compound; case; functional; remark; quadrupole coupling C_Q of ¹⁷O [MHz]; field-gradient asymmetry η
InGaZnO4 with an amorphous structure; "O atom (bonded to 1 Ga and 3 Zn; 3.66 Å from the defect) at an O vacancy holding one H (charge -1; as H on metal; the missing O was bonded to 2 In, 1 Ga and 1 Zn; nearest metals In at 1.6 Å, In at 2.0 Å, Zn at 2.2 Å, Ga at 3.3 Å and Ga at 3.4 Å)"; DFT (r2SCAN); "such values missed their lab check; a learned potential made the glass; metals trap two of the electrons, and in HSE06 such forms are almost never as stable as charge +1"; -3.62; 0.67